{"compound": "ZrTaS₄", "space_group": "P2/m", "system": "P-on-S substitution (P(S)) (next to 2 Ta and 1 Zr), 1 in 16", "method": "HISS", "remark": "doubtful: the average over energy may be far from the value at the Fermi level itself, and can even change the other way", "near-Fermi-level density of states (DOS, window half-width ≈ 0.4 eV) [states/eV per atom]": 0.267}
{"compound": "HgCd₄SSe₄", "space_group": "Imm2", "system": "neutral Se interstitial (Seᵢ), 30-atom cell, from the pure elements", "method": "hybrid DFT (HSE06)", "remark": "doubtful: it includes the strain energy of another functional's geometry", "E_form [eV]": 1.68}
{"compound": "Pt₁₄CoV", "space_group": "P4/mmm", "system": "neutral B interstitial defect (Bᵢ), 32-atom cell", "method": "DFT (LDA)", "near-Fermi-level density of states (DOS, window half-width ≈ 0.4 eV) [states/eV per atom]": 1.181, "spin polarization P close to the Fermi level [%]": -9.13, "net spin magnetisation per cell [Bohr magnetons]": 6.26, "largest local magnetic moment (spin contribution) [Bohr magnetons]": 1.981}
{"compound": "ZnCaGe₂N₄", "space_group": "I4̄", "method": "DFT-PBEsol", "volumetric mass density [g/cc]": 5.137, "mean nearest-neighbour distance [Å]": 1.946, "lattice parameter a [Å]": 4.953, "c lattice constant [Å]": 8.084, "average distance d_avg from Ge to the 4 nearest atoms [Å]": 1.869}
{"compound": "ZnCd₅Se₅Te", "space_group": "Pmm2", "method": "DFT (LDA)", "calculated maximum bandgap in the neighbourhood of the Fermi energy [eV]": 0.302, "calculated energy gap between occupied and unoccupied states [eV]": 0.302}
{"compound": "D022 niobium trialuminide", "space_group": "I4/mmm", "system": "Ge-on-Al substitution (Ge(Al)) (site 2 of 2), 1 in 27", "method": "DFT (r2SCAN)", "ΔE_sub [eV]": 0.71}
{"compound": "zinc blende boron nitride", "method": "SCAN", "E_onset (α = 10 μm⁻¹) [eV]": 9.505, "power reflection coefficient at 589 nm [%]": 12.34, "index of refraction n for 589 nm light": 2.083, "imaginary part of the refractive index at 589 nm": 0.000, "index of refraction n for 193 nm light": 2.311, "imaginary part of the refractive index at 193 nm": 0.000, "experiment": "refractive index 2.1 (zincblende, 300 K)"}
{"compound": "Al₄Cu₂AgIr", "space_group": "P3m1", "system": "neutral Al-on-Ag antisite (Al(Ag)), 32-atom cell", "method": "DFT (LDA)", "near-Fermi-level density of states (DOS, window half-width ≈ 0.4 eV) [states/eV per atom]": 0.245}
{"compound": "Sn₃Zr₅Si", "space_group": "P6₃/mcm", "system": "neutral Sn vacancy (V(Sn)), 36-atom cell, from the pure elements", "method": "DFT (r2SCAN)", "E_form [eV]": 3.88}
{"compound": "AgLuCs₂F₆", "space_group": "Fm3̄m", "method": "N12-SX", "calculated smallest direct gap [eV]": 5.170}
{"compound": "Cr₃MoNbC₂", "space_group": "Cm", "method": "DFT (r2SCAN)", "average distance d_avg from Mo to the 2 nearest atoms [Å]": 2.276, "average distance d_avg from Nb to the 2 nearest atoms [Å]": 2.341}
{"compound": "Ni₄TiP₂ (001)", "space_group": "P4₂/mnm", "system": "3.5 Å film", "method": "DFT-PBEsol", "near-Fermi-level density of states (DOS, window half-width ≈ 0.2 eV) [states/eV per atom]": 1.034}
{"compound": "L12 Rh₃Nb", "system": "Si-on-Rh substitution (Si(Rh)), 16.7% Si", "method": "DFT-PBEsol", "near-Fermi-level density of states (DOS, window half-width ≈ 0.4 eV) [states/eV per atom]": 0.821}
{"compound": "ZnHg₃Te₄ (100)", "space_group": "I4̄2m", "system": "16.0 Å film", "method": "r2SCAN+D3(BJ)-ATM", "electron affinity [eV]": 4.33}
{"compound": "CaZnIn5", "space_group": "P4/mmm", "system": "Hf substituting for Ca, 1 in 4", "method": "hybrid DFT (HSE06)", "ΔE_sub [eV]": 1.47}
{"compound": "NiPtFe₂", "space_group": "R3̄m", "method": "MACE-MPA-0 (machine-learned potential)", "K0 [GPa]": 192}